DFT results

Co2Ru (P-3m1) was studied in DFT-PBEsol (remark: not the ground state), where its N(EF) equals 1.387 states/eV per atom, its average Fermi velocity equals 3.340 10⁵ m/s, its DOS spin polarization near EF equals -23.73 % and its largest atomic spin magnetic moment equals 1.334 μ_B.

The (111) surface plane of fluorite-type NiSi2 (15.6-Å-thick slab) was studied in DFT (LDA), where its N(EF) equals 0.334 states/eV per atom.

The (001) surface plane of Ni (5.3-Å-thick slab) was studied in DFT (LDA) (remark: doubtful), where its N(EF) equals 1.800 states/eV per atom.

Within revPBE, CaHfSi2 (Amm2) is found to have a N(EF) of 0.415 states/eV per atom and an average Fermi velocity of 4.738 10⁵ m/s.